Computed values

akimotoite (magnesium metasilicate), germanium atom occupying a magnesium lattice site, on 1 of 8 sublattice sites | r2SCAN | unit cell dimension a: 4.747 angstrom | length of lattice vector c: 13.88 angstrom | average distance from the dopant site to its 6 nearest neighbors: 2.256 angstrom | volume change per atom: 3.029 %
Nb4WGe3 [C2/c] | r2SCAN | unit cell dimension a: 11.32 angstrom | cell length b: 10.10 angstrom | length of lattice vector c: 5.119 angstrom
Ba3Pd7Ag2 [C2/m] | r2SCAN | unit cell dimension a: 9.813 angstrom | cell length b: 5.667 angstrom | length of lattice vector c: 9.607 angstrom
CdSiN2 [I-42d], antimony atom occupying a silicon lattice site, on 1 of 8 sublattice sites | r2SCAN | unit cell dimension a: 4.850 angstrom | length of lattice vector c: 8.350 angstrom | average distance from the dopant site to its 4 nearest neighbors: 1.999 angstrom | volume change per atom: 4.390 %
HfVO4 [C2/m] | HSE06 | unit cell dimension a: 12.68 angstrom | cell length b: 3.859 angstrom | length of lattice vector c: 6.641 angstrom | calculated density: 6.276 g/cm³ | average nearest-neighbour interatomic distance: 1.876 angstrom | angle between the a and c axes of the conventional cell: 107.2 degrees
Pt2S3Se, two-dimensional (2D) nanosheet | HSE06 | unit cell dimension a: 3.564 angstrom | cell length b: 12.35 angstrom | height difference Δz between the highest and lowest atoms: 2.834 angstrom
Ti5Ta3C4 [Cm] | r2SCAN | unit cell dimension a: 10.54 angstrom | cell length b: 6.122 angstrom | length of lattice vector c: 6.094 angstrom
Ga4SnSb2Se [I-42m], sulfur atom occupying an antimony lattice site, on 1 of 8 sublattice sites | r2SCAN | unit cell dimension a: 6.051 angstrom | length of lattice vector c: 12.08 angstrom | average distance from the dopant site to its 4 nearest neighbors: 2.525 angstrom | volume change per atom: -0.864 %